Simulation summary

crystal  space group  case  theory  remark  result
wurtzite AlN  P63mc  Y on Al's site next to a vacancy of N, charge -1, spin 1, about Cs symmetry  DD-PBE0 on HSE06 geometries  the ground state is unsure  total spin-up minus spin-down population of the Al atoms 1.03 electrons; total spin-up minus spin-down population of the N atoms 0.48 electrons; total spin-up minus spin-down population of the Y atoms 0.49 electrons
α-aluminium oxide  R-3c, No. 167  Re replacing Al (ReAl), +2 charge state, S = 1, near-C1 symmetry  r²SCAN on HSE06 geometries  -  total spin-up minus spin-down population of the Al atoms 0.05 electrons; total spin-up minus spin-down population of the O atoms 0.52 electrons; total spin-up minus spin-down population of the Re atoms 1.43 electrons